Simulation summary

Within PBEsol on HSE06 geometries, As on Si's site next to S on O's site in α-quartz SiO2 [P3221] (charge 0, spin 1/2, about C1 symmetry, nucleus: S with 1 Si at 2.07 Å and 1 As at 2.34 Å, part of the defect and with the most spin) (remark: the isotropic part lacks core polarization) is found to have a ³³S Fermi contact hyperfine coupling of 19.4 MHz and an anisotropic ³³S hyperfine parameter b (A∥ = a + 2b) of 45.6 MHz.
The S–N complex (S$_{\mathrm{C}}$–N$_{\mathrm{C}}$) in cubic diamond (C) (charge +2, spin 1/2, about C3v symmetry, nucleus: S with 3 C at 1.68 Å and 1 N at 1.98 Å, part of the defect, 1.98 Å from the atom with the most spin) was studied in DD-PBE0 on HSE06 geometries (remark: the isotropic part lacks core polarization), where its ³³S Fermi contact hyperfine coupling equals 231 MHz and its anisotropic ³³S hyperfine parameter b (A∥ = a + 2b) equals 42.7 MHz.
The S–S complex (S$_{\mathrm{N}}$–S$_{\mathrm{N}}$) in wurtzite AlN [P6$_{3}$mc] (charge -1, spin 1/2, about Cs symmetry, nucleus: S with 4 Al at 2.21 to 2.25 Å, part of the defect, 2.25 Å from the atom with the most spin) was studied in PBEsol on HSE06 geometries (remark: the isotropic part lacks core polarization), where its ³³S Fermi contact hyperfine coupling equals -0.01 MHz and its anisotropic ³³S hyperfine parameter b (A∥ = a + 2b) equals 0.00 MHz.
The H–S complex (H$_{\mathrm{i}}$–S$_{\mathrm{As}}$) in ZB GaAs (charge +1, spin 1/2, about C3v symmetry, nucleus: S with 1 H at 1.60 Å and 3 Ga at 2.45 Å, part of the defect and with the most spin) was studied in DD-PBE0 on HSE06 geometries (remark: this charge is never the stable one; the isotropic part lacks core polarization), where its ³³S Fermi contact hyperfine coupling equals 72.5 MHz and its anisotropic ³³S hyperfine parameter b (A∥ = a + 2b) equals 30.6 MHz.
Within DD-PBE0 on HSE06 geometries, Li on Ga's site next to S on O's site in β-Ga2O3 [C2/m] (charge +1, spin 1/2, on the Ga site with 4 O at a mean 1.84 Å and the O site with 3 Ga at a mean 1.91 Å, about C1 symmetry, nucleus: S with 1 O at 1.59 Å, 1 Ga at 2.38 Å and 1 Li at 2.47 Å, part of the defect and with the most spin) (remark: this charge is never the stable one; the isotropic part lacks core polarization) is found to have a ³³S Fermi contact hyperfine coupling of 33.4 MHz and an anisotropic ³³S hyperfine parameter b (A∥ = a + 2b) of 74.0 MHz.
The F–S complex (F$_{\mathrm{i}}$–S$_{\mathrm{O}}$) in monoclinic HfO$_{2}$ (charge 0, spin 1/2, on the O site with 3 Hf at a mean 2.08 Å, about C1 symmetry, nucleus: S with 3 O at 2.24 to 2.53 Å, 4 Hf at 2.45 to 2.64 Å and 1 F at 2.54 Å, part of the defect and with the most spin) was studied in PBEsol on HSE06 geometries (remark: this charge is never the stable one; the isotropic part lacks core polarization), where its ³³S Fermi contact hyperfine coupling equals 24.4 MHz and its anisotropic ³³S hyperfine parameter b (A∥ = a + 2b) equals 52.8 MHz.